non-crystalline InGaZnO4 carrying 6.9 OH per nm² of surface, surface In atom (bonded to 4 O, and to Cl of the adsorbate; 1.3 Å below the adsorbate-free surface's top heavy atom) beside reacted HCl (split into Cl (on In) and H (on O)), coverage 0.86 × 10¹⁴ cm⁻² by PBEsol ΔSCF on r2SCAN+rVV10 geometries (remark: its lab check passed, but had no case like this; one small patch, and a learned potential made the glass; the surface is metastable, as it has a lower form; its calibration, in a metal, may not carry over; other products may be lower) -> In 3d5/2 binding energy (referenced to the vacuum level of the adsorbate-free surface, calibrated to one measured line) 449.49 eV